Simulation summary

SrCaMnSe3 (space group Cmcm) | r2SCAN+rVV10 | per-atom electron population of the occupied Mn(3d) states 5.4 | normalized first moment of the occupied Mn 3d projected density of states about the VBM -2.51 eV | per-atom electron population of the occupied Se(4p) states 5.2 | normalized first moment of the occupied Se 4p projected density of states about the VBM -1.97 eV
LiBaTe2 (space group P4/nmm) | r2SCAN+rVV10 | per-atom electron population of the occupied Ba(5p) states 6.0 | normalized first moment of the occupied Ba 5p projected density of states about E_F -14.47 eV | per-atom electron population of the occupied Te(5s) states 1.9 | normalized first moment of the occupied Te 5s projected density of states about E_F -11.56 eV | per-atom electron population of the occupied Te(5p) states 5.0 | normalized first moment of the occupied Te 5p projected density of states about E_F -3.22 eV
Ba5Ru2O9Cl2 (space group P63/mmc) | DFT-r2SCAN | per-atom electron population of the occupied Ba(5p) states 5.9 | normalized first moment of the occupied Ba 5p projected density of states about the VBM -11.63 eV | per-atom electron population of the occupied Ru(4d) states 5.6 | normalized first moment of the occupied Ru 4d projected density of states about the VBM -4.06 eV | per-atom electron population of the occupied O(2p) states 5.1 | normalized first moment of the occupied O 2p projected density of states about the VBM -2.65 eV
BaAs (space group Immm) | r2SCAN+rVV10 | per-atom electron population of the occupied Ba(5p) states 6.0 | normalized first moment of the occupied Ba 5p projected density of states about the VBM -13.76 eV | per-atom electron population of the occupied As(4s) states 1.8 | normalized first moment of the occupied As 4s projected density of states about the VBM -10.05 eV | per-atom electron population of the occupied As(4p) states 4.5 | normalized first moment of the occupied As 4p projected density of states about the VBM -2.07 eV
Mn2Ti3Sb(PO4)6 (space group R3) | r2SCAN+U | per-atom electron population of the occupied Mn(3d) states 5.1 | normalized first moment of the occupied Mn 3d projected density of states about the VBM -3.70 eV | per-atom electron population of the occupied Ti(3d) states 1.9 | normalized first moment of the occupied Ti 3d projected density of states about the VBM -5.29 eV | per-atom electron population of the occupied Sb(5s) states 1.8 | normalized first moment of the occupied Sb 5s projected density of states about the VBM -6.67 eV
Y6Rh2AsTe3 (space group C2/m) | r2SCAN+rVV10 | per-atom electron population of the occupied As(4p) states 4.0 | normalized first moment of the occupied As 4p projected density of states about E_F -2.84 eV | per-atom electron population of the occupied Te(5s) states 1.7 | normalized first moment of the occupied Te 5s projected density of states about E_F -11.98 eV | per-atom electron population of the occupied Te(5p) states 4.6 | normalized first moment of the occupied Te 5p projected density of states about E_F -3.58 eV
Sc2Pd3Cu4 (space group C2/m) | DFT-r2SCAN | per-atom electron population of the occupied Sc(3d) states 1.9 | normalized first moment of the occupied Sc 3d projected density of states about E_F -2.69 eV | per-atom electron population of the occupied Pd(4d) states 9.4 | normalized first moment of the occupied Pd 4d projected density of states about E_F -3.38 eV | per-atom electron population of the occupied Cu(3d) states 9.7 | normalized first moment of the occupied Cu 3d projected density of states about E_F -2.86 eV
Sr3PtAl3Ge2 (space group P-62m) | DFT-r2SCAN | per-atom electron population of the occupied Pt(5d) states 9.1 | normalized first moment of the occupied Pt 5d projected density of states about E_F -3.26 eV | per-atom electron population of the occupied Al(3p) states 2.3 | normalized first moment of the occupied Al 3p projected density of states about E_F -2.71 eV | per-atom electron population of the occupied Ge(4s) states 1.5 | normalized first moment of the occupied Ge 4s projected density of states about E_F -7.85 eV
AlGeF5 (space group Immm) | DFT-r2SCAN | per-atom electron population of the occupied F(2p) states 5.6 | normalized first moment of the occupied F 2p projected density of states about the VBM -3.87 eV
Cs2AgCdCl5 (space group Cmc2_1) | r2SCAN+rVV10 | per-atom electron population of the occupied Cs(5p) states 6.0 | normalized first moment of the occupied Cs 5p projected density of states about the VBM -6.93 eV | per-atom electron population of the occupied Ag(4d) states 9.9 | normalized first moment of the occupied Ag 4d projected density of states about the VBM -1.76 eV | per-atom electron population of the occupied Cd(4d) states 10 | normalized first moment of the occupied Cd 4d projected density of states about the VBM -7.57 eV
Y12Ni5Bi (space group Immm) | DFT-r2SCAN | per-atom electron population of the occupied Y(4d) states 2.1 | normalized first moment of the occupied Y 4d projected density of states about E_F -1.54 eV | per-atom electron population of the occupied Ni(3d) states 8.9 | normalized first moment of the occupied Ni 3d projected density of states about E_F -2.05 eV | per-atom electron population of the occupied Bi(6s) states 1.6 | normalized first moment of the occupied Bi 6s projected density of states about E_F -11.39 eV
NaAu4Ga2 (space group P2_1/c) | DFT-r2SCAN | per-atom electron population of the occupied Au(5d) states 9.7 | normalized first moment of the occupied Au 5d projected density of states about E_F -4.86 eV | per-atom electron population of the occupied Ga(4s) states 1.4 | normalized first moment of the occupied Ga 4s projected density of states about E_F -6.73 eV | per-atom electron population of the occupied Ga(4p) states 2.5 | normalized first moment of the occupied Ga 4p projected density of states about E_F -3.84 eV
Sr4Sb2O (space group P2_1/m) | r2SCAN+rVV10 | per-atom electron population of the occupied Sb(5s) states 1.8 | normalized first moment of the occupied Sb 5s projected density of states about the VBM -8.00 eV | per-atom electron population of the occupied Sb(5p) states 4.9 | normalized first moment of the occupied Sb 5p projected density of states about the VBM -1.10 eV | per-atom electron population of the occupied O(2p) states 5.4 | normalized first moment of the occupied O 2p projected density of states about the VBM -3.21 eV
ordered Ga1.5Al0.5Cl3 (space group Cmc2_1) | r2SCAN+rVV10 | per-atom electron population of the occupied Ga(4s) states 1.9 | normalized first moment of the occupied Ga 4s projected density of states about the VBM -2.52 eV | per-atom electron population of the occupied Ga(4p) states 0.8 | per-atom electron population of the occupied Al(3p) states 1.5 | per-atom electron population of the occupied Cl(3p) states 5.4 | normalized first moment of the occupied Cl 3p projected density of states about the VBM -2.81 eV
Al(HPO4)(H2PO4)·4H2O (space group P21) | r2SCAN+rVV10 | per-atom electron population of the occupied Al(3p) states 0.8 | normalized first moment of the occupied Al 3p projected density of states about the VBM -5.01 eV | per-atom electron population of the occupied H(1s) states 0.4 | normalized first moment of the occupied H 1s projected density of states about the VBM -6.79 eV | per-atom electron population of the occupied P(3p) states 1.1 | normalized first moment of the occupied P 3p projected density of states about the VBM -5.06 eV
YCo4Si (space group P-6m2) | DFT-r2SCAN | per-atom electron population of the occupied Y(4d) states 2.3 | normalized first moment of the occupied Y 4d projected density of states about E_F -2.86 eV | per-atom electron population of the occupied Co(3d) states 7.8 | normalized first moment of the occupied Co 3d projected density of states about E_F -2.68 eV | per-atom electron population of the occupied Si(3p) states 3.2 | normalized first moment of the occupied Si 3p projected density of states about E_F -4.10 eV